{"formula": "hexagonal SiC", "sg": "P6_3mc", "case": "C-site Cl impurity at the basal 90° Shockley partial dislocation with Si core, 4H polytype, Burgers vector 1/3⟨1-100⟩, line along ⟨11-20⟩, glide plane (0001), core structure: glide set, with the single-period reconstruction, one defect per 12.3 Å of line", "xc": "r²SCAN", "remark": "this method missed its lab check in Si", "binding energy to the dislocation (positive if they attract, Fermi level 0.51 eV above the valence band) [eV]": 1.48, "binding energy to the dislocation (positive if they attract, Fermi level 2.07 eV above the valence band) [eV]": 2.67}
{"formula": "Si", "sg": "Fd-3m", "case": "Tl on Si's site at the 90° Shockley partial, Burgers vector 1/6⟨112⟩, line along ⟨110⟩, glide plane (111), core structure: glide set, with the double-period reconstruction, one defect per 15.4 Å of line", "xc": "HSE06 on r2SCAN geometries", "remark": "the same calculation in r2SCAN missed its lab check", "binding energy to the dislocation (positive if they attract, charge -1) [eV]": 0.79, "binding energy to the dislocation (positive if they attract, charge 0) [eV]": 0.80}
{"formula": "cubic InP", "sg": "F-43m", "case": "Al_In substitutional defect at a 90° Shockley partial with In core, Burgers vector 1/6⟨112⟩, line along ⟨110⟩, glide plane (111), core structure: glide set, with the double-period reconstruction, one defect per 16.7 Å of line", "xc": "r²SCAN", "remark": "this method missed its lab check in Si", "binding energy to the dislocation (positive if they attract, charge 0) [eV]": 0.16}